crystal; space group; system; theory; remark; result
H atom loss from gaseous CH2FI to form CHFI; -; -; r2SCAN-D4//ωB97X-D3(BJ); not checked against measurements; BDE at 0 K 3.97 eV
orthorhombic Sb2Se3; -; erbium dopant on an antimony site (ErSb), 4c Wyckoff site, 6 Se neighbors, mean distance 2.95 Å; r2SCAN+rVV10; -; "dNN(Er–Se) at q = +2 2.83 Å; magnitude of the Er displacement from its lattice site for defect charge +2 0.70 Å; dNN(Er–Se) at q = 0 2.84 Å; magnitude of the Er displacement from its lattice site for defect charge 0 0.36 Å; dNN(Er–Se) at q = -2 2.80 Å; magnitude of the Er displacement from its lattice site for defect charge -2 0.33 Å"
oxygen vacancy (V_O) in low-density amorphous InGaZnO4 (ρ = 4.75 g/cm³); -; mean over sites, Fermi level at the conduction band minimum, against ½O2; HSE06; "a learned potential made the glass; not checked against measurements"; "ΔEf (charge +2) 4.16 eV; ΔEf (charge 0) 3.25 eV"
protonolysis reaction MoCl4 + (CH3)2NNH2 → Mo(CH3N(CH3)NH)Cl3 + HCl in the gas phase; -; -; ωB97M-V//ωB97X-D3(BJ); this method missed its lab check on transition metals' reaction enthalpies; "enthalpy of reaction at 298 K -28.9 kJ mol⁻¹; Gibbs free energy of reaction at 100 °C and 1 bar -20.7 kJ mol⁻¹; Gibbs free energy of reaction at 200 °C and 1 bar -18.7 kJ mol⁻¹; Gibbs free energy of reaction at 300 °C and 1 bar -16.9 kJ mol⁻¹; Gibbs free energy of reaction at 400 °C and 1 bar -15.3 kJ mol⁻¹"
L12 SnNi3; -; r²SCAN geometry; r2SCAN; -; ρλ at constant λ 30.4 ×10⁻¹⁶ Ω m²
α-Al2O3; No. 167; bromine dopant on an oxygen site (BrO), q = +1, without phonon-carrier scattering, orientational average; PBEsol (partly with r2SCAN force constants) + T-matrix and Boltzmann transport; "the same calculation in r2SCAN missed its lab check on dopants that give free carriers; the defect's scattering is probably a little low"; "number density of defects degrading the 300 K lattice thermal conductivity by 10% 2.5e+19 cm⁻³; number density of defects degrading the 300 K lattice thermal conductivity by 50% 4.1e+20 cm⁻³"
fifth transition state in the aqueous cleavage of the Si-O bond of SiF3-OSiH3 (a cluster model of SiO2) by HO2⁻ (keeping its O-O bond); -; "3 further explicit waters, etchant at 1 mol/L, associative path; at this point: Si-O breaks"; B3LYP-D4/C-PCM; -; "r(Si–O_leaving) 2.718 Å; magnitude of the imaginary wavenumber 47 1/cm"
the reaction Al(Me-amd)(CH3)* → Al(Me-amd)* + CH3* on Al/Sc-terminated Al3Sc(111); -; Me-amd: N,N'-dimethylacetamidinate; rev-vdW-DF2; this method puts whole depositions too far uphill; ΔE_rxn (species adsorbed separately) 0.39 eV